First-principles data

| compound | space group | theory | result |
|---|---|---|---|
| orthorhombic Sn5AsP4 | Immm | r2SCAN meta-GGA | mean atoms-in-molecules (AIM) basin volume for Sn 20.0 Å³; mean atoms-in-molecules (AIM) basin volume for As 24.6 Å³; mean atoms-in-molecules (AIM) basin volume for P 23.5 Å³ |
| Sc3Ru3Ge2B | P-62m | r2SCAN meta-GGA | mean atoms-in-molecules (AIM) basin volume for Sc 9.8 Å³; mean atoms-in-molecules (AIM) basin volume for Ru 18.5 Å³; mean atoms-in-molecules (AIM) basin volume for Ge 19.9 Å³; mean atoms-in-molecules (AIM) basin volume for B 8.9 Å³ |
| CdV2(P2O7)2 | P-1 | r²SCAN+U | mean atoms-in-molecules (AIM) basin volume for Cd 16.0 Å³; mean atoms-in-molecules (AIM) basin volume for V 8.0 Å³; mean atoms-in-molecules (AIM) basin volume for P 2.8 Å³; mean atoms-in-molecules (AIM) basin volume for O 14.8 Å³ |
| rhombohedral LaSc2Ir9 | R-3m | r2SCAN meta-GGA | mean atoms-in-molecules (AIM) basin volume for La 18.5 Å³; mean atoms-in-molecules (AIM) basin volume for Sc 10.8 Å³; mean atoms-in-molecules (AIM) basin volume for Ir 18.4 Å³ |
| orthorhombic Cs2Zn(N3)4 | Pca2_1 | r2SCAN meta-GGA | mean atoms-in-molecules (AIM) basin volume for Cs 36.9 Å³; mean atoms-in-molecules (AIM) basin volume for Zn 11.3 Å³; mean atoms-in-molecules (AIM) basin volume for N 15.6 Å³ |
| BaYPd2 | P4/mmm | r2SCAN meta-GGA | mean atoms-in-molecules (AIM) basin volume for Ba 26.7 Å³; mean atoms-in-molecules (AIM) basin volume for Y 15.4 Å³; mean atoms-in-molecules (AIM) basin volume for Pd 28.8 Å³ |
| orthorhombic Y3CSe2 | Immm | r2SCAN meta-GGA | mean atoms-in-molecules (AIM) basin volume for Y 15.2 Å³; mean atoms-in-molecules (AIM) basin volume for C 23.1 Å³; mean atoms-in-molecules (AIM) basin volume for Se 30.1 Å³ |
| orthorhombic La5Sn13 | Immm | r2SCAN meta-GGA | mean atoms-in-molecules (AIM) basin volume for La 24.1 Å³; mean atoms-in-molecules (AIM) basin volume for Sn 31.4 Å³ |
| orthorhombic LaAg5Al7 | Imm2 | r2SCAN meta-GGA | mean atoms-in-molecules (AIM) basin volume for La 22.6 Å³; mean atoms-in-molecules (AIM) basin volume for Ag 21.6 Å³; mean atoms-in-molecules (AIM) basin volume for Al 14.7 Å³ |
| orthorhombic SrIr2Ga3 | Cmcm | r2SCAN meta-GGA | mean atoms-in-molecules (AIM) basin volume for Sr 19.2 Å³; mean atoms-in-molecules (AIM) basin volume for Ir 23.0 Å³; mean atoms-in-molecules (AIM) basin volume for Ga 15.8 Å³ |
| Mg17AgZn11 | Cm | r2SCAN meta-GGA | mean atoms-in-molecules (AIM) basin volume for Mg 7.8 Å³; mean atoms-in-molecules (AIM) basin volume for Ag 38.1 Å³; mean atoms-in-molecules (AIM) basin volume for Zn 32.6 Å³ |
| tetragonal Mg2Rh5InB2 | P4/mbm | r2SCAN meta-GGA | mean atoms-in-molecules (AIM) basin volume for Mg 5.6 Å³; mean atoms-in-molecules (AIM) basin volume for Rh 18.8 Å³; mean atoms-in-molecules (AIM) basin volume for In 15.0 Å³; mean atoms-in-molecules (AIM) basin volume for B 7.3 Å³ |
| rhombohedral YNb6Cl18 | R-3 | r²SCAN+rVV10 | mean atoms-in-molecules (AIM) basin volume for Y 14.0 Å³; mean atoms-in-molecules (AIM) basin volume for Nb 13.6 Å³; mean atoms-in-molecules (AIM) basin volume for Cl 27.5 Å³ |
| trigonal NiPtBi | P-3m1 | r²SCAN+rVV10 | mean atoms-in-molecules (AIM) basin volume for Ni 10.8 Å³; mean atoms-in-molecules (AIM) basin volume for Pt 20.4 Å³; mean atoms-in-molecules (AIM) basin volume for Bi 27.5 Å³ |
| rhombohedral AgZnAl2 | R-3m | r2SCAN meta-GGA | mean atoms-in-molecules (AIM) basin volume for Ag 20.3 Å³; mean atoms-in-molecules (AIM) basin volume for Zn 18.0 Å³; mean atoms-in-molecules (AIM) basin volume for Al 12.8 Å³ |
| CoNi2Pt3 | Cmmm | r2SCAN meta-GGA | mean atoms-in-molecules (AIM) basin volume for Co 9.8 Å³; mean atoms-in-molecules (AIM) basin volume for Ni 10.0 Å³; mean atoms-in-molecules (AIM) basin volume for Pt 16.5 Å³ |